Calculated properties

According to SevenNet-0 (machine-learned potential), rhombohedral CdP2Rb4 in R-3m, no. 166 has a formation energy per atom of -0.34 eV atom⁻¹.
According to RPA@r2SCAN, tetragonal BeCa3N2O in P4/mmm, no. 123 has a formation energy per atom of -1.68 eV atom⁻¹.
According to PET-OMat-S (machine-learned potential), tetragonal Au2MgMnN2Pd4 in I4/mmm, no. 139 (remark: not the ground state) has a formation energy per atom of -0.17 eV atom⁻¹.
According to rVV10, orthorhombic Cd2GaNaS2Se2 in Fmm2, no. 42 (remark: doubtful: it includes the strain energy of another functional's geometry) has a formation energy per atom of -0.79 eV atom⁻¹.
According to PBEsol, tetragonal MoRhTaW in P4mm, no. 99 has a formation energy per atom of -0.09 eV atom⁻¹.
At the SevenNet-l3i5+D3(BJ) (machine-learned potential) level, tetragonal AsLiO4Zn in I-4, no. 82 shows a formation energy per atom of -1.59 eV atom⁻¹.
At the LDA level, monoclinic CdHgMgSe3 in Cm, no. 8 shows a formation energy per atom of -0.64 eV atom⁻¹.
According to r2SCAN, rhombohedral AlN4Y3 in R3m, no. 160 has a formation energy per atom of -1.47 eV atom⁻¹.